Within HSE06@PBE, HfZr3O8 (space group P-42m) is found to have a computed band-gap energy of 6.2 eV.
Within DFT (r2SCAN), ZrSiO₄ (space group P-4m2) (constrained to the ZrTiO₄ lattice) is found to have a computed band-gap energy of 1.7 eV. Measurements on unstrained ZrSiO4 (phase not stated) find a band gap of 6.5 eV.
Within DFT (r2SCAN), HfPtSe₄ (space group P2₁/m) is found to have a computed band-gap energy of 0.7 eV.
Within RPBE, BaZrSb6 (space group C2/m) (-2.4% biaxial strain in the (001) plane) is found to have a computed band-gap energy of 0.0 eV.
C14 TiFe₂ was studied in SCAN (remark: doubtful), where its computed band-gap energy equals 0.0 eV.
ordered AlP₀.₆As₀.₄ (space group R3m) was studied in HSEsol, where its computed band-gap energy equals 1.9 eV.
Within DFT (r2SCAN), K₅PS₄Cl₂ (space group Amm2) is found to have a computed band-gap energy of 3.2 eV.
ZrSi₂O₆ (space group C222) was studied in HSE06@PBE, where its computed band-gap energy equals 6.8 eV.